Simulation summary

crystal	system	functional	remark	result
Ni(CO) on the Al/Ni-terminated (110) surface of NiAl	-	r²SCAN+rVV10//rev-vdW-DF2	the same calculation in rev-vdW-DF2 missed its lab check	formation energy relative to Ni(s), CH4(g), H2O(g) and H2(g) 2.36 eV
F_i defect in amorphous In-Zn oxide, cation ratio In:Zn = 1:3	at a site where it rests at charge -1 as a fluoride ion, with F bonded to In at 2.27 Å, Zn at 2.31 Å, Zn at 2.34 Å, In at 2.39 Å, Fermi level at the conduction band minimum, against ½F2	r2SCAN	a learned potential made the glass; not checked against measurements; one site in one model	E_f (q = -1) -2.71 eV
Cl on O's site in amorphous In-Ga-Zn oxide (In:Ga:Zn = 1:2:1)	at an O site originally bonded to Ga at 1.84 Å, Zn at 1.88 Å, Ga at 1.88 Å, Fermi level at the conduction band minimum, against ½Cl2 and ½O2	HSE06 (relaxed in HSE06)	a learned potential made the glass; not checked against measurements; one site in one model; may include the glass's own relaxation	E_f (q = +1) 2.29 eV
Ta(NH3)Br3 adsorbed on (10-11)-oriented ε-TaN terminated by nitrogen atoms	-	rev-vdW-DF2	this method missed its lab check; some starts fell apart, so it may be short-lived	formation energy relative to Ta(s), HBr(g), NH3(g) and H2(g) -7.13 eV
N on O's site in amorphous InGaZnO4 (cooled at 3 K/ps)	at an O site originally bonded to Ga at 1.84 Å, In at 2.06 Å, In at 2.12 Å, Fermi level at the conduction band minimum, against ½N2 and ½O2	r2SCAN	a learned potential made the glass; not checked against measurements, and a related check on crystals missed; a single hole may be bound too weakly; one site in one model	E_f (q = 0) 4.52 eV
SiH3SiH on the Ni/Si-terminated (111) surface of NiSi	-	optB88-vdW//rev-vdW-DF2	the same calculation in rev-vdW-DF2 missed its lab check; some starts fell apart, so it may be short-lived	ΔE_form (ref. SiH4(g) and H2(g)) -0.83 eV
intact O2 molecule in the interstitial space of amorphous In–Ga–Zn oxide (In/Ga/Zn = 1/1/2)	adjacent to a void, where the charge 0 state is a triplet O2 molecule with no metal bound to either O, Fermi energy at the conduction band edge, relative to gaseous O2	r2SCAN	a learned potential made the glass; not checked against measurements, and a related check on crystals missed; without dispersion; one site in one model	E_f (q = 0) 0.38 eV
CHCCHCHC adsorbed on Mo/Si-terminated tetragonal MoSi2(110)	-	r²SCAN+rVV10//rev-vdW-DF2	the same calculation in rev-vdW-DF2 missed its lab check	ΔE_form (ref. CH4(g) and H2(g)) 5.66 eV